the reaction SiCl* + H* → HCl* + Si* on Si-terminated TaSi2(10-12) was studied in optB88-vdW//rev-vdW-DF2 (remark: the same calculation in rev-vdW-DF2 missed its lab check), where its ΔE‡ from the separately adsorbed reactants equals 1.79 eV.

Within RPBE//rev-vdW-DF2, the reaction CH3CH2C(O)CHCHCCH* + O* → CH3CHC(O)CHCHCCH* + OH* on Mo(110) (remark: the barrier may be too low, as DFT didn't follow the whole path) is found to have a ΔE‡ from the separately adsorbed reactants of 1.74 eV.

Within RPBE//rev-vdW-DF2, the surface step W(CH3)2* + H* ⟶ W(CH3)* + CH4* on tetragonal WSi2(112) terminated by Si (remark: a much lower path may exist) is found to have a ΔE‡ from the separately adsorbed reactants of 1.19 eV.

the reaction Rh(CH2CHCHCH2)(Cp)* + O* → Rh(cyclo[CCHCHCHCH])(CH2CHCHCH2)* + OH* on Rh(211) was studied in optB88-vdW//rev-vdW-DF2 (remark: the same calculation in rev-vdW-DF2 missed its lab check; DFT didn't follow the whole path), where its ΔE‡ from the separately adsorbed reactants equals 1.67 eV.

Within r²SCAN+rVV10//rev-vdW-DF2, the reaction cyclo[CCHCH(O)CHCHCH]* + O* → cyclo[CCH(O)CHCCHCH]* + OH* on W(110) (remark: the same calculation in rev-vdW-DF2 missed its lab check) is found to have a ΔE‡ from the separately adsorbed reactants of 2.20 eV.

Within rev-vdW-DF2, the reaction between surface-bound Ta(CH3O)2 and one hydrogen adatom to give Ta(CH3O) and CH3OH, both adsorbed, on the N-terminated (10-11) face of epsilon-phase TaN (remark: this method missed its lab check; the saddle is only one stage's, and another may be higher; DFT didn't follow the whole path) is found to have a ΔE‡ from the separately adsorbed reactants of 2.83 eV.

the reaction PtCl* + H* → Pt* + HCl* on Si-terminated PtSi(011) (axes b < a < c) was studied in optB88-vdW//rev-vdW-DF2 (remark: the same calculation in rev-vdW-DF2 missed its lab check; only an estimate, as no saddle converged), where its ΔE‡ from the separately adsorbed reactants equals 1.70 eV.

the reaction Ru(acac)2* + O* → Ru(CH3C(O)CHC(CH2)O)(acac)* + OH* on Ru(10-15) (acac: acetylacetonate) was studied in rev-vdW-DF2 (remark: this method missed its lab check; the barrier may be too low, as DFT didn't follow the whole path), where its ΔE‡ from the separately adsorbed reactants equals 1.54 eV.

Within r²SCAN+rVV10//rev-vdW-DF2, the reaction CH3C(O)CC(CH3)O* + O* → CH3C(O)CC(CH2)O* + OH* on the Ir(211) surface (remark: the same calculation in rev-vdW-DF2 missed its lab check) is found to have a ΔE‡ from the separately adsorbed reactants of 1.50 eV.

Within optB88-vdW//rev-vdW-DF2, H2* + Br* → HBr* + H* on TiN (100), mixed N–Ti terminated surface (remark: the same calculation in rev-vdW-DF2 missed its lab check; freeing the products takes more than this barrier; a reactant or product has no intact minimum) is found to have a ΔE‡ from the separately adsorbed reactants of 1.90 eV.

Within optB88-vdW//rev-vdW-DF2, the reaction H2* + I* → HI* + H* on Al-terminated θ-CuAl2(001) (remark: the same calculation in rev-vdW-DF2 missed its lab check; only an estimate, as no saddle converged) is found to have a ΔE‡ from the separately adsorbed reactants of 1.32 eV.

the reaction RhCl(CO)2* + AlH3* → AlH3Cl* + Rh(CO)2* on the Al/Rh-terminated RhAl(110) surface was studied in r²SCAN+rVV10//rev-vdW-DF2 (remark: the same calculation in rev-vdW-DF2 missed its lab check; further bonds break past the saddle), where its ΔE‡ from the separately adsorbed reactants equals 0.91 eV.

Within RPBE//rev-vdW-DF2, the reaction Al(CH3)2* + NiCl2* → Al(CH3)2Cl* + NiCl* on the Al/Ni-terminated NiAl(110) surface (remark: the saddle is only one stage's, and another may be higher; DFT didn't follow the whole path) is found to have a ΔE‡ from the separately adsorbed reactants of 0.60 eV.

the surface step SiH4* + I* ⟶ SiH3* + HI* on tetragonal MoSi2(112) terminated by Si was studied in r²SCAN+rVV10//rev-vdW-DF2 (remark: the same calculation in rev-vdW-DF2 missed its lab check), where its ΔE‡ from the separately adsorbed reactants equals 1.14 eV.

the reaction TaHBr4* + H* → TaBr4* + H2* on Al-terminated Al3Ta(110) was studied in rev-vdW-DF2 (remark: this method missed its lab check), where its ΔE‡ from the separately adsorbed reactants equals 1.17 eV.

formation of adsorbed HF from IrF* and H*, leaving Ir*, on Al/Ir-terminated IrAl(110) was studied in rev-vdW-DF2 (remark: this method missed its lab check; the saddle is only one stage's, and another may be higher; DFT didn't follow the whole path), where its ΔE‡ from the separately adsorbed reactants equals 1.35 eV.